Computed values

## monoclinic HfO₂, N-H pair (N_O–Hᵢ), charge -1, spin 1/2, on the O site with 3 Hf at a mean 2.08 Å, about C1 symmetry, nucleus: O with 4 Hf at 2.11 to 2.26 Å, 2.2 Å from the atom with the most spin
r²SCAN on HSE06 geometries results
remark: this charge is never the stable one
electric quadrupole interaction constant eQV_zz/h of O-17: -0.35 MHz
local spin population from Voronoi analysis: 0.073 electrons

## alpha-quartz SiO2 [P3221], F on O's site next to P on Si's site, charge +1, spin 1/2, about C1 symmetry, nucleus: O with 1 P at 1.54 Å and 1 Si at 1.69 Å, 1.54 Å from the atom with the most spin
r²SCAN on HSE06 geometries results
remark: this charge is never the stable one
electric quadrupole interaction constant eQV_zz/h of O-17: -6.59 MHz
local spin population from Voronoi analysis: 0.106 electrons